- (2×2)-O/Ru(0001), 0.25 ML in hcp hollow sites, band of the C-H stretch of CH2 bonded to C and Ru (the higher in wavenumber of 2 such; one mode per cell) at the reacting site after the step Pt(MeCp)Me3 → C9H15Pt* + H* (Pt(MeCp)Me3 dissociates at a C-H bond of the ring's methyl), 1.0 nm² cell: GGA-PBEsol (remark: such values missed their lab check in r2SCAN+rVV10; the product may have lower forms) harmonic wavenumber 2933 cm-1